{"formula": "Zr2TiNiPd3As4", "sg": "Pm, monoclinic", "xc": "r²SCAN", "plasma energy ħω_p [eV]": 0.95, "root-mean-square Fermi velocity [×10⁵ m/s]": 1.81, "interconnect figure of merit ρλ [×10⁻¹⁶ Ω m²]": 109, "min. plasma freq. [eV]": 0.74, "plasma frequency along the direction where it is highest [eV]": 1.06, "figure of merit ρλ along the optimal transport axis [×10⁻¹⁶ Ω m²]": 83.1}
{"formula": "EuH2", "sg": "P63/mmc", "xc": "r²SCAN", "plasma energy ħω_p [eV]": 1.05, "root-mean-square Fermi velocity [×10⁵ m/s]": 2.87, "interconnect figure of merit ρλ [×10⁻¹⁶ Ω m²]": 130, "min. plasma freq. [eV]": 0.81, "plasma frequency along the direction where it is highest [eV]": 1.16, "figure of merit ρλ along the optimal transport axis [×10⁻¹⁶ Ω m²]": 111}